Simulation summary

Measurements on unstrained CoGe2 (face-centered orthorhombic) find a density of 7.5 g/cm³. r2SCAN meta-GGA predicts that cobalt digermanide (CoGe2) (space group Cmce, #64) (+1% [100] uniaxial strain) has a cell length a of 10.90 Å, a b of 5.584 Å, a c of 5.589 Å, a calculated density of 7.976 g/cm3, a mean distance to the closest neighbouring atom of 2.449 Å and a shortest center-to-vertex distance in the Co coordination polyhedron of 2.445 Å.

Experiment gives unstrained BaBiO3 (orthorhombic) a density of 7.88 g/cm³. r2SCAN meta-GGA predicts that low-temperature monoclinic barium bismuthate (space group P2_1/c, #14) (+2% (001) biaxial strain) has a cell length a of 6.326 Å, a b of 6.285 Å, a c of 10.65 Å, a calculated density of 7.673 g/cm3, a mean distance to the closest neighbouring atom of 2.275 Å and a shortest center-to-vertex distance in the Bi coordination polyhedron of 2.119 Å.

r2SCAN+D3(BJ) predicts that carbon diselenide (CSe2) (space group P4_2/mnm, #136) (under 1.5 GPa pressure) has a cell length a of 5.202 Å, a c of 5.779 Å, a calculated density of 3.609 g/cm3, a mean distance to the closest neighbouring atom of 1.686 Å and an average distance from the Se site to its first coordination shell of 1.686 Å.

r2SCAN meta-GGA predicts that Ti3VN4 (space group Cmmm, #65) (-2.25% (001) biaxial strain) has a cell length a of 5.803 Å, a b of 8.226 Å, a c of 3.022 Å, a calculated density of 5.769 g/cm3, a mean distance to the closest neighbouring atom of 2.056 Å and a shortest center-to-vertex distance in the Ti coordination polyhedron of 2.057 Å.